First-principles data

At the LAK ΔSCF on r2SCAN geometries level, a metal with a share of the trapped electrons at an O vacancy holding one H (charge -1; with two electrons trapped on metals) in a-InGaZnO<sub>4</sub> at a low density of 4.75 g/cm³ (remark: not checked against measurements; a learned potential made the glass; some sites may ionize in a larger cell; some sites aren't minima in HSE06; most sites are probably less stable than at charge +1) shows a 1σ spread of the Ga 2p core-level binding-energy shift over 5 sites where that atom is Ga of 0.41 eV.